Simulation summary

Calculations on the (10-10) surface of Pd7B3 (palladium boride) [P6_3mc] with DFT (r2SCAN) (remark: on (10−10), O next to Pd, H to B and Pd) yield a r2SCAN final-state (FS) energy of H2O split into neighbouring adsorbates of -0.17 eV.
With DFT (r2SCAN), we obtain for a neutral vacant oxygen site in calcium metaniobate [C2/m] (oxygen chemical potential at its upper limit) a defect formation enthalpy ΔH_f of 5.77 eV.